Calculated properties

| Compound | Space group | System | Functional | Remark | Result |
|---|---|---|---|---|---|
| InGa3N2As2 | R3m, rhombohedral | - | PBEsol | - | formation energy 0.0 eV per atom |
| Sc3Al4Ge2 | P-62m, hexagonal | with the lattice vectors of Y3Al4Ge2 | r²SCAN | - | phonon-limited resistivity at 300 K 116 μΩ cm |
| FePtMnNi5 | P4/mmm, tetragonal | - | HSE06 | - | theoretical band gap 0.0 eV |
| VSn2S2Se4 | P3m1 | - | PBEsol+DMFT | - | largest lasting moment of a d shell in the paramagnet 1.389 μB; largest instantaneous moment of a d shell 2.113 μB; mass enhancement of the quasiparticles 2.317 |
| LaScAl2 | Fm-3m, cubic | with the lattice vectors of LaScZn2 | HISS | - | density of states within about 0.2 eV of the Fermi level 0.301 states/eV per atom; mean Fermi velocity 5.862 10⁵ m/s |
| PbSb2SnO6 | R3 | - | HSE06 | - | lowest optical phonon at the zone centre (negative if imaginary) 51.02 cm⁻¹ |
| Ga3GeCN3 | Pm, monoclinic | under an applied pressure of 1.5 GPa | r²SCAN | - | static dielectric constant 10 |
| Ca2Al3GaTe8 | Pm, monoclinic | - | HSE06 | - | theoretical band gap 1.7 eV |
| CsK2BiF6 | R3, rhombohedral | - | PBEsol | - | lowest optical phonon at the zone centre (negative if imaginary) 57.62 cm⁻¹; mean electronic relative permittivity 2.248; long-wavelength refractive index (mean over directions) 1.499; birefringence (extraordinary less ordinary index) -0.017 |
| In2HfBr6 | C2/m, monoclinic | - | DD-RSH-CAM+SOC | - | theoretical smallest direct gap 4.342 eV |
| NaClF6 | R-3 | - | LDA | doubtful: it relaxed to a cell whose proportions differ from the given one's by over 8% | electron effective mass 2.07 electron masses |
| BiSF | P3m1, trigonal | - | PBEsol+D3(BJ) | doubtful: it relaxed to a cell whose proportions differ from the given one's by over 8% | theoretical smallest direct gap 1.460 eV |
| V2WTa2 | R-3m, rhombohedral | - | r²SCAN | - | resistivity times mean free path, ρλ (along c) 5.593 10⁻¹⁶ Ω m² |
| Sr4Sb2O | I4mm, tetragonal | +2% strain along [001], no Poisson relaxation | SevenNet-0+D3(BJ) (machine-learned potential) | doubtful | energy relative to the unstrained cell 2.527 meV/atom; uniaxial stress, positive in tension 1.271 GPa |
| Cs4SSe | P4/mmm | - | r²SCAN | doubtful | hole mass (harmonic mean over directions) 2.327 m_e |
| Fe2As2O7 | C2/m, monoclinic | - | PBEsol+DMFT | - | theoretical band gap 1.2 eV |